formula, symmetry, system, method, remark, result
Ni5As, "C2/m, #12", "(110) facet, 8.1 Å film", r²SCAN, -, ⟨dNN⟩ 2.340 angstrom; extent of the slab's atomic coordinates along the surface normal 6.460 angstrom; minimum nearest-neighbour distance 2.292 angstrom
Zr2V2CuAg3Ga8, "Fmm2, #42", -, r²SCAN, -, electron spin polarization in an energy window around EF 9.33 %; largest local magnetic moment (spin contribution) 1.894 μ_B
CsNaMgO2, "C2/c, #15", -, MACE-MPA-0 (machine-learned potential), -, Voigt–Reuss–Hill shear modulus 20.94 GPa; polycrystalline Young's modulus (Hill) 54.14 GPa; Hill-averaged Poisson ratio 0.293; polycrystalline longitudinal sound velocity 4.211 km/s; vt (polycrystal) 2.279 km/s; Debye temperature (elastic) 291.7 K
TiMo3, "Fm-3m, #225", "point defect Ta_Ti, 1 in 8", HSE06, -, D(E) averaged from about 0.4 eV below to about 0.4 eV above EF 0.661 states/eV per atom
Sr2PtH6, "Cmce, #64", "(110) facet, 5.1 Å film", PBEsol, -, VBM depth below vacuum 4.14 eV
Na2LiAu3, P63/mmc, -, r²SCAN, -, D(E) averaged from about 0.4 eV below to about 0.4 eV above EF 0.241 states/eV per atom
RaPo3, "P4/mbm, #127", "(100) facet, 16.5 Å film", PBEsol, -, surface energy 0.29 J m⁻²
Ta2NbSe12I, "P-42_1c, #114", -, GW (G0W0 from r2SCAN), "doubtful: the cells may differ in a second way, such as a distortion that only some of them made, so their differences needn't come from the stated change", theoretical VBM–CBM gap 0.78 eV
RbTlS, P3m1, "N substituting for S, 1 in 9", HSE06, -, theoretical largest gap near EF 1.246 eV; theoretical energy gap between occupied and unoccupied states 1.246 eV; net spin magnetisation per cell 1 μ_B; largest local magnetic moment (spin contribution) 0.816 μ_B
HfTaB4, "P6/mmm, #191", "(11-20) facet, 7.8 Å film", r2SCAN+SOC, -, workfunction 4.87 eV
SrAuP, "Immm, #71", "(100) facet, 8.6 Å film", HSE06, -, theoretical VBM–CBM gap 0.77 eV
MgH4O2At2, C2/m, "N substituting for O, 1 in 8", r²SCAN, -, ΔE_sub 3.79 eV